Calculated properties

ScWMn (Imma)
functional: r²SCAN
magnitude of m$_s$(Sc) with SOC: 0.18 μB
magnitude of m$_s$(Mn) with SOC: 2.58 μB

Ag4 Ge4 Sc3 (Immm, No. 71)
functional: r²SCAN
mean Bader atomic volume of scandium: 12.5 Å^3
mean Bader atomic volume of silver: 19.5 Å^3
mean Bader atomic volume of germanium: 22.1 Å^3

Al8 Ni4 Sr1 (I4/mmm, No. 139)
functional: r²SCAN
Ni quadrupolar coupling constant C$_Q$ (absolute value): 9.75 MHz
highest NQR transition frequency for Ni: 5.16 MHz

In1 Ir2 Mg8 (Cm, No. 8)
functional: r²SCAN
Mg–Ir nearest-neighbor distance: 2.67 Å
d$_{NN}$(Mg–Mg): 2.72 Å
Mg–In nearest-neighbor distance: 2.90 Å

Al1 Cu1 (P2$_1$2$_1$2$_1$, No. 19)
functional: r²SCAN
interband imaginary permittivity ε″ at 0.5 eV: 99
interband imaginary permittivity ε″ at 0.75 eV: 82
interband imaginary permittivity ε″ at 1 eV: 70
interband imaginary permittivity ε″ at 1.25 eV: 66
interband imaginary permittivity ε″ at 1.5 eV: 66
interband imaginary permittivity ε″ at 2 eV: 42

Ga1 Hf2 Pt9 (P4/mmm, No. 123)
functional: r²SCAN
number of 5d electrons per hafnium atom in filled states: 2.9
occupied Hf 5d band center relative to the Fermi level: -3.99 eV
number of 5d electrons per platinum atom in filled states: 8.9
occupied Pt 5d band center relative to the Fermi level: -3.65 eV
number of 4s electrons per gallium atom in filled states: 1.3
occupied Ga 4s band center relative to the Fermi level: -6.93 eV

Ge1 Se4 Sr3 (Pmn2$_1$, No. 31)
functional: r2SCAN+rVV10
electron effective mass for density of states calculations: 1.3 mₑ
N$_C$ (300 K): 3.9e+19 cm^-3
ΔE to next CB: 0.00 eV
effective mass of a hole (m*$_h$): 0.80 mₑ
density-of-states mass m$_d$* for holes: 1.5 mₑ
effective density of states for holes at T = 300 K: 4.6e+19 cm^-3

Co1 Hf1 Mg30 O32 (P4/mmm, No. 123)
functional: r2SCAN+U
magnetization M: 0.05 μB/atom

Ca2 O8 Pd3 (C2/m, No. 12)
functional: r²SCAN
effective hole mass along a direction tilted 18° from the normal to the a–b plane: 8.8 mₑ
hole mass 18° off the a-axis: 15 mₑ
m$_h$* along b: 17 mₑ

Ba3MgTe2O9 (P-3m1)
functional: HSE06
calculated fundamental gap including spin–orbit effects: 0.00 eV

Pd1 Pt3 Y4 (Pmm2, No. 25)
functional: r²SCAN
bare Drude plasma energy: 4.53 eV
minimum unscreened plasma energy over polarizations: 3.22 eV
lowest bulk plasmon energy: 11.89 eV
fraction of incident sunlight absorbed by an opaque specimen: 44 %
luminous transmittance of a 10 nm thick film: 31 %
width of the photon-energy range with hyperbolic dispersion: 0.00 eV

C40 VGe2 (P6422)
functional: r²SCAN
number of 3d electrons per vanadium atom in filled states: 4.1
occupied V 3d band center relative to the Fermi level: -1.79 eV
number of 4s electrons per germanium atom in filled states: 1.4
occupied Ge 4s band center relative to the Fermi level: -8.85 eV
number of 4p electrons per germanium atom in filled states: 2.7
occupied Ge 4p band center relative to the Fermi level: -4.42 eV

Ba3Mn2RuO9 (R3m)
functional: r2SCAN+U
average Bader charge of Ba: 1.63 e
average Bader charge of Mn: 1.93 e
average Bader charge of Ru: 1.80 e
average Bader charge of O: -1.17 e

Ni1 Si2 Ti2 (C2/m, No. 12)
functional: r²SCAN
mean Bader atomic volume of titanium: 10.6 Å^3
mean Bader atomic volume of nickel: 14.0 Å^3
mean Bader atomic volume of silicon: 17.0 Å^3

Br6 Rb2 Sn1 Tl2 (C2/m, No. 12)
functional: r2SCAN+rVV10
centre of gravity of the occupied Sn 5s states with respect to the top of the valence band: -4.91 eV
number of 5p electrons per tin atom in filled states: 1.4
number of 4p electrons per bromine atom in filled states: 5.5
centre of gravity of the occupied Br 4p states with respect to the top of the valence band: -2.03 eV

Ti8AlC4 (I4/m)
functional: r²SCAN
bare Drude plasma energy: 2.70 eV
minimum unscreened plasma energy over polarizations: 2.04 eV
lowest bulk plasmon energy: 15.88 eV
fraction of incident sunlight absorbed by an opaque specimen: 50 %
luminous transmittance of a 10 nm thick film: 28 %
width of the photon-energy range with hyperbolic dispersion: 0.00 eV

Br5 Fe1 Na1 Tl1 (C2/c, No. 15)
functional: r2SCAN+U+rVV10
mean Bader atomic volume of sodium: 9.7 Å^3
mean Bader atomic volume of thallium: 33.5 Å^3
mean Bader atomic volume of iron: 12.6 Å^3
mean Bader atomic volume of bromine: 41.6 Å^3

Fe1 H6 K1 Na3 (R$\bar{3}$m, No. 166)
functional: r²SCAN
volume: 14.2 A^3/atom

C1 Sb1 Ta3 (Cmcm, No. 63)
functional: r²SCAN
number of 5d electrons per tantalum atom in filled states: 4.1
occupied Ta 5d band center relative to the Fermi level: -3.23 eV
number of 2p electrons per carbon atom in filled states: 3.3
occupied C 2p band center relative to the Fermi level: -5.12 eV
number of 5s electrons per antimony atom in filled states: 1.5
occupied Sb 5s band center relative to the Fermi level: -11.13 eV

O6 Se2 Si1 (P2$_1$/c, No. 14)
functional: r²SCAN
electron m* at 2° relative to the c axis: 0.90 mₑ
electron effective mass at 2° from the normal to the bc plane: 4.0 mₑ
electron effective mass along [010]: 5.9 mₑ

Au1 Ga1 V6 (Pm$\bar{3}$, No. 200)
functional: r²SCAN
d$_{NN}$(V–V): 2.40 Å
V–Ga nearest-neighbor distance: 2.70 Å
V–Au nearest-neighbor distance: 2.71 Å

Ca1 Pd2 Sr2 (P4/mbm, No. 127)
functional: r²SCAN
real dielectric function ε$_1$(633 nm): -3.3
ε″(633 nm): 13

Ir3 Mg1 (Imm2, No. 44)
functional: r²SCAN
mean Bader atomic volume of magnesium: 4.8 Å^3
mean Bader atomic volume of iridium: 17.6 Å^3

MgZrZn (I4mm)
functional: r²SCAN
spontaneous magnetization: 0.099 T
spin polarisation at the Fermi level: -30 %

CoSbS2 (R-3m)
functional: r²SCAN
dip position in the reflection spectrum: 570 nm
reflectance at the dip: 48 %

Np3 O12 Rb1 Tl4 (Im$\bar{3}$m, No. 229)
functional: r²SCAN
Np–O nearest-neighbor distance: 1.83 Å
Rb–O nearest-neighbor distance: 2.58 Å
Tl–O nearest-neighbor distance: 3.12 Å

Cu4 In1 P10 (R3m, No. 160)
functional: r²SCAN
modulus of elasticity in shear: 41.6 GPa
elastic modulus (E): 104 GPa
Poisson's ratio ν: 0.25
density ρ: 4.15 g/cc
bulk modulus (K): 67.1 GPa
universal anisotropic index: 0.80

Li6MgH8 (Fm-3m)
functional: r²SCAN
energy spacing of the two uppermost valence bands: 0.00 eV

Au3 Mn1 (I4/mmm, No. 139)
functional: r²SCAN
resistivity × MFP, worst axis: 28.0 ×10⁻¹⁶ Ω m²

Al2 Sc1 Y2 (Immm, No. 71)
functional: r²SCAN
d$_{NN}$(Al–Al): 2.69 Å
Sc–Al nearest-neighbor distance: 2.89 Å
Y–Al nearest-neighbor distance: 3.16 Å

Au1 Pd1 S4 V2 (P$\bar{3}$m1, No. 164)
functional: r²SCAN
remark: metallic, and in good metals electrons carry most of the heat
bulk-to-shear modulus ratio: 1.71
speed of sound (longitudinal): 4.83 km/s
transverse sound velocity: 2.77 km/s
average acoustic velocity: 3.08 km/s
θ$_{Debye}$: 360 K
minimum lattice thermal conductivity κ$_{min}$: 0.89 W/(m·K)

SrRhPdSb2 (P4/nmm)
functional: r²SCAN
enthalpy of formation: -0.79 eV atom⁻¹